Computed values

NaLuW2O8 (space group I-4)
functional: r²SCAN
ε_s: 12.1

TlCaBr₃ (space group Cmcm, #63)
functional: r²SCAN
mass density: 4.90 g/cc
E_hull (compound itself excluded from the hull): -30 meV atom⁻¹
atomization energy per atom: 3.43 eV per atom

Ti₂GaN MAX phase
functional: PBEsol with the coupling to phonons
electronic specific heat coefficient γ: 4.90 mJ/(mol K²)

MoO₃ (space group P2₁, #4)
functional: r2SCAN+rVV10
total magnetic moment per atom: 0.00 μB/atom

MgZn2-type ZrRe₂
functional: anisotropic Eliashberg theory in PBEsol
superconducting transition temperature from anisotropic Eliashberg theory: 7.9 K
observed: superconducting temperature 5.9 K (C14)

LiSbTe2 (space group R-3m)
functional: r²SCAN
mass density: 5.56 g/cc
E_hull (compound itself excluded from the hull): 26 meV atom⁻¹
atomization energy per atom: 2.66 eV per atom

TmSb (space group Fm-3m)
functional: GGA-PBEsol
thermal pressure coefficient at 300 K (PBEsol): 2.06 MPa/K

β-ThSiO₄
functional: r²SCAN
mass density: 7.21 g/cc
E_hull (compound itself excluded from the hull): 13 meV atom⁻¹
atomization energy per atom: 7.28 eV per atom
observed: density 7.18 g/cm³ (huttonite (monazite group), calculated from X-ray cell)

Pt₇Ag (space group Fm3̄m, #225)
functional: r²SCAN
total magnetic moment per atom: 0.00 μB/atom

CsZnAs (space group P6₃/mmc, #194)
functional: HSE
computed energy gap: 1.13 eV

Na₄Si₅O₁₂ (space group Ima2, #46)
functional: r²SCAN
high-frequency dielectric constant ε_∞: 2.28

Sr₅Hg₇Ti₁₂O₃₆ (space group Imm2, #44)
functional: HSE
computed energy gap: 3.41 eV

Li₆SrRh₂ (space group P6/mmm, #191)
functional: r²SCAN
mass density: 3.51 g/cc
E_hull (compound itself excluded from the hull): 75 meV atom⁻¹
atomization energy per atom: 2.50 eV per atom
N(E_F): 0.27 per eV per atom

Ba₃La₂Ge₃ (space group P6₃/mcm, #193)
functional: r²SCAN
formation energy from the elements: -0.64 eV per atom

AlGeTe (space group R3̄m, #166)
functional: HSE
computed minimum direct energy gap: 1.28 eV

ThZrCo₂Ge₄ (space group Immm, #71)
functional: r²SCAN
current spin polarisation (positive for majority spin): 0.0 %
smallest principal value of the plasma frequency tensor: 2.10 eV
free-carrier plasma frequency along the direction where it is highest: 3.15 eV
ρ_0λ: 24.3 10⁻¹⁶ Ω m²
ρλ along the best axis: 19.1 10⁻¹⁶ Ω m²
highest ρλ among the transport axes: 33.8 10⁻¹⁶ Ω m²